Computed values

According to r2SCAN, the (120) surface of Li5Cu2Ni3O10 (space group P-1) has a surface formation energy of 1.31 J/m2.
According to r2SCAN+rVV10, ordered GeTe0.875Se0.125(01-12) surface (space group R3m) has a surface formation energy of 0.39 J/m2.
At the r2SCAN level, Cu2P7(20-1) surface (space group C2/m) shows a surface formation energy of 0.63 J/m2.
According to r2SCAN, melilite-type Y2Be2SiO7(100) surface has a surface formation energy of 1.43 J/m2.
At the r2SCAN level, ZrIn3(112) surface (space group I4/mmm) shows a surface formation energy of 0.89 J/m2.
At the r2SCAN level, Zr6P2O(20-3) surface (space group C2/m) shows a surface formation energy of 1.84 J/m2.
At the r2SCAN level, the (111) surface of low-temperature monoclinic BaBiO3 (space group P21/c) shows a surface formation energy of 0.63 J/m2.
According to r2SCAN, Zr3Mn2Ga6(011) surface (space group Pmmn) has a surface formation energy of 1.53 J/m2.
According to r2SCAN, the (105) surface of UNi2Ge2 (space group I4/mmm) has a surface formation energy of 1.38 J/m2.
At the r2SCAN+rVV10 level, Ag2GeTe2Se(112) surface (space group Imm2) shows a surface formation energy of 0.35 J/m2.
At the r2SCAN+rVV10 level, Pt3Rh2Se10(001) surface (space group C2/m) shows a surface formation energy of 0.33 J/m2.
At the r2SCAN level, NiGaSi(110) surface (space group F-43m) (no spin) shows a surface formation energy of 1.50 J/m2.
According to r2SCAN+rVV10, alpha-P4S3(201) surface has a surface formation energy of 0.15 J/m2.
At the r2SCAN level, Ag3BiSe4(11-1) surface (space group C2/m) (remark: perhaps lowered by a distortion) shows a surface formation energy of 0.35 J/m2.
At the r2SCAN level, LaGaOS2(121) surface (space group Pbcm) shows a surface formation energy of 0.65 J/m2.
According to r2SCAN, melilite-type Ba2MnSi2O7(201) surface has a surface formation energy of 0.94 J/m2.
According to r2SCAN, the (221) surface of CoIr3 (space group Pm-3m) has a surface formation energy of 2.62 J/m2.
At the r2SCAN level, CuHg8Zn7O16(11-2) surface (space group C2/m) (remark: may be polar) shows a surface formation energy of 0.91 J/m2.
According to r2SCAN, CaNiAs(110) surface (space group I4_1md) (no spin) has a surface formation energy of 1.07 J/m2.
At the r2SCAN level, Ca3MgO4(100) surface (space group Pm-3m) shows a surface formation energy of 0.73 J/m2.
According to r2SCAN, Ba2YGaTe5(131) surface (space group Cmc2_1) has a surface formation energy of 0.45 J/m2.
At the r2SCAN level, Zr4CoAg(110) surface (space group P4/mmm) shows a surface formation energy of 1.79 J/m2.
According to r2SCAN+U+rVV10, Mg2NiO3(131) surface (space group C2/m) has a surface formation energy of 1.31 J/m2.
At the r2SCAN level, SrIrGa3(221) surface (space group Cmcm) shows a surface formation energy of 1.00 J/m2.
At the r2SCAN level, GaAl31Sb16P16(101) surface (space group C2) shows a surface formation energy of 0.79 J/m2.
At the r2SCAN level, ZnInGeAs3(010) surface (space group Cm) shows a surface formation energy of 0.60 J/m2.
At the r2SCAN level, ordered Mg0.4Zn0.6Se0.2S0.8(101) surface (space group I-4m2) shows a surface formation energy of 0.65 J/m2.
According to r2SCAN, CaZn11(301) surface (space group I4_1/amd) has a surface formation energy of 1.18 J/m2.
According to r2SCAN+rVV10, Ga2TeS2(100) surface (space group Cc) (remark: may be polar) has a surface formation energy of 0.46 J/m2.
According to r2SCAN, CrSi2-type NbGe2(11-20) surface has a surface formation energy of 1.62 J/m2.
At the r2SCAN level, the (001) surface of Ba8Sr8ZrTi15O48 (space group Imm2) (another cut) (remark: may be polar) shows a surface formation energy of 1.34 J/m2.
At the r2SCAN level, La4Cu3O4S4(001) surface (space group I-42m) shows a surface formation energy of 0.85 J/m2.